Calculated properties

When Sr2Zn3Al (Fmmm, no. 69) is calculated with r²SCAN, the states at the Fermi level is 0.68 per eV per atom.
When Mn2AuN (P63/mmc, no. 194) is calculated with r²SCAN, the quadrupole coupling size (N) is 0.307 MHz and the highest NQR line (N) is 0.299 MHz.